[LAK] cubic Zn₄WHf (space group F-43m, #216), neutral Hf_Zn defect, supercell of 24 atoms: density of states within about 0.4 eV of the Fermi level = 0.505 states/eV per atom
[HSE06 hybrid DFT] rhombohedral InAu₅ (space group R32, #155), Sn_In defect, sublattice concentration 1/4 (remark: doubtful): density of states within about 0.4 eV of the Fermi level = 0.266 states/eV per atom
[DFT-LDA] cubic AgSrBa₃ (space group Pm-3m, #221): density of states within about 0.4 eV of the Fermi level = 1.247 states/eV per atom
[SG4] monoclinic Pt₄V (space group C2/m, #12), W_V defect, sublattice concentration 1/6: density of states within about 0.4 eV of the Fermi level = 1.103 states/eV per atom